Computed values

InGaN2 in P-4m2
functional: SCAN+rVV10
E_mix (ref. GaN and InN, both F-43m): 50.51 meV atom⁻¹